α-cristobalite SiO2(101) with 4.9 single silanols per nm², band of the O-H stretch of hydrogen-bonded OH bonded to Si (the higher in wavenumber of 2 such; one mode per cell) at the reacting site before the step In-O-H* + HfCl4 → In-O-HfCl3* + HCl (earlier: InMe3 binds at O-H and loses Me as CH4, then H2O replaces the grafted group's Me with OH, releasing CH4 (twice)), 1.6 nm² cell / rev-vdW-DF2 (remark: such values missed their lab check in r2SCAN+rVV10) / harmonic vibrational wavenumber ν̃: 3271 cm^-1